Calculated properties

| formula | symmetry | system | method | result |
|---|---|---|---|---|
| TiNaNBr | R3m, #160 | - | PBEsol | density of states within about 0.2 eV of the Fermi level 0.404 states/eV per atom; mean Fermi velocity 1.829 10⁵ m/s; spin polarisation near the Fermi level 29.56 %; largest spin moment on one atom 0.704 μB |
| B2 AlSc | - | (001) in-plane biaxial strain of -2.4% | LDA | density of states within about 0.2 eV of the Fermi level 0.403 states/eV per atom; mean Fermi velocity 4.184 10⁵ m/s; energy relative to the unstrained cell 3.982 meV/atom; mean in-plane stress, positive in tension -1.209 GPa |